Formula  Space group  Theory  Remark  Result
AgSr5  P4/mmm, tetragonal  vdW-DF3-opt2  doubtful: it includes the strain energy of another functional's geometry  enthalpy of formation -0.09 eV/atom
Zn2Cd3S4Se  Imm2, orthorhombic  r2SCAN  -  a 3.765 Å; unit-cell edge length b 5.407 Å; unit-cell edge length c 18.99 Å; density ρ 5.801 g/cc; mean nearest-neighbor separation 2.613 Å
NiFr2F6  Fm-3m, cubic  DSH  -  calculated minimum direct band gap 8.193 eV
Pt6Pd2Ru  Immm, orthorhombic  GAM  doubtful: the run may have ended in a false, metastable or unconverged electronic or spin state  net magnetic moment μ 0.00 μB per atom